{"formula": "MgS(100) covered by BaCu2S2(100)", "xc": "r2SCAN+rVV10", "work of separation per unit area [J/m2]": 0.892, "d_min (film–substrate) [angstrom]": 2.24, "interface dipole [eV]": 1.16}
{"formula": "K2Se(111) covered by BaO(100)", "xc": "r2SCAN+rVV10", "work of separation per unit area [J/m2]": 0.273, "d_min (film–substrate) [angstrom]": 2.84, "interface dipole [eV]": 0.192}
{"formula": "TiC(100) covered by CuTe(001)", "xc": "r2SCAN+rVV10", "work of separation per unit area [J/m2]": 0.506, "d_min (film–substrate) [angstrom]": 3.08, "Φ(film) − Φ(substrate) [eV]": -0.0720}
{"formula": "P63/mmc Nd(0001) on F-43m BeTe(110)", "xc": "r2SCAN+rVV10 with HSE06 band edges", "remark": "this method failed a lab check: a barrier's change between two metals on one substrate; 4f levels left out", "barrier height Φ_Bn [eV]": 1.01, "barrier height Φ_Bp [eV]": 1.37}
{"formula": "SnO2(100) covered by Li2ZrF6(10-10)", "xc": "r2SCAN+rVV10", "work of separation per unit area [J/m2]": 0.462, "d_min (film–substrate) [angstrom]": 1.86, "interface dipole [eV]": -1.30}
{"formula": "Fm-3m PtIn2(111) on Fm-3m NiSi2(111)", "xc": "r2SCAN+rVV10", "work of separation per unit area [J/m2]": 1.60, "d_min (film–substrate) [angstrom]": 2.53, "Φ(film) − Φ(substrate) [eV]": -0.477}
{"formula": "PrN(100) grown on LiCl(100)", "xc": "r2SCAN+rVV10 with HSE06 band edges", "remark": "4f levels left out", "valence-band edge of the film above that of the substrate [eV]": 3.48, "conduction-band edge of the film above that of the substrate [eV]": -4.00}
{"formula": "junction between Si and Si0.71875Ge0.15625Sn0.125 on a (110) Si0.71875Ge0.15625Sn0.125 substrate", "xc": "HSE06+SOC", "conduction-band edge of the second layer above that of the first layer [eV]": 0.154, "valence-band edge of the first layer above that of the second layer [eV]": -0.238, "calculated energy gap of the first layer [eV]": 0.901}
{"formula": "junction between Al0.25Ga0.75N and Al0.125Ga0.875N on a (10−10) GaN substrate", "xc": "HSE06+SOC", "conduction-band edge of the second layer above that of the first layer [eV]": -0.143, "calculated energy gap of the first layer [eV]": 3.62, "calculated energy gap of the second layer [eV]": 3.42}
{"formula": "vertical Bi2Te2Se/PtSSe heterostructure of monolayers", "xc": "r2SCAN+rVV10 with HSE06 band edges", "conduction-band edge of the top layer above that of the bottom layer [eV]": -1.13}
{"formula": "Nb(110) covered by PtGe2(110)", "xc": "r2SCAN+rVV10", "work of separation per unit area [J/m2]": 3.51, "d_min (film–substrate) [angstrom]": 2.54, "Φ(film) − Φ(substrate) [eV]": -0.286}
{"formula": "MgBe2N2(0001) covered by TiAl(101), coincidence cell 3", "xc": "r2SCAN+rVV10", "d_min (film–substrate) [angstrom]": 2.24, "interface dipole [eV]": 1.54}
{"formula": "cubic GeTe(110) covered by TiPtGe(110)", "xc": "r2SCAN+rVV10", "work of separation per unit area [J/m2]": 2.08, "d_min (film–substrate) [angstrom]": 2.52, "interface dipole [eV]": -0.376}
{"formula": "CdP2(100) covered by TmN(100)", "xc": "r2SCAN+rVV10", "work of separation per unit area [J/m2]": 0.834, "d_min (film–substrate) [angstrom]": 2.29, "interface dipole [eV]": -1.12}
{"formula": "Ge2Sb2Te5(0001) covered by Zn(0001)", "xc": "r2SCAN+rVV10", "d_min (film–substrate) [angstrom]": 2.89, "interface dipole [eV]": -0.0766}
{"formula": "P6/mmm MgB2(10-10) on P42/nmc ZrO2(101)", "xc": "r2SCAN+rVV10", "remark": "this method failed a lab check: work of separation", "work of separation per unit area [J/m2]": 2.12}